Mg3BN3 in P63/mmc, -0.75% biaxial strain in the (0001) plane; r2SCAN; strain energy per atom: 1.003 meV atom⁻¹; mean in-plane stress σ_∥ (positive = tensile): -1.757 GPa
BaCaIrAgN in Imma, -0.5% biaxial strain in the (001) plane; r2SCAN; DOS within ~0.2 eV of E_F: 0.406 states/eV per atom; strain energy per atom: 0.704 meV atom⁻¹; mean in-plane stress σ_∥ (positive = tensile): -1.026 GPa
Zr2PdCu3Al2 in P3m1; MACE-MPA-0 (machine-learned potential); lowest zone-center optical phonon frequency (negative if imaginary): 95.69 cm⁻¹
V4FeW3 in #229, +1.8% shear strain between [110] and [001]; r2SCAN (remark: without LO-TO splitting); highest Γ-point phonon frequency: 327 cm⁻¹